{"compound": "MnGeF4", "space_group": "C2/c", "method": "DFT-HSE06", "remark": "doubtful: it includes the strain energy of another functional's geometry", "E_f [eV/atom]": -2.39}